[rev-vdW-DF2] BH2Cl* → BH2* + Cl* on Rh(211): transition-state B–Cl bond length for the bond being broken = 2.43 Å, abs(ν_imag) at the TS, rigid slab = 139 1/cm, net Bader charge of the adsorbate at the transition state = -0.26 e, ZPE difference between transition state and initial state = -0.02 eV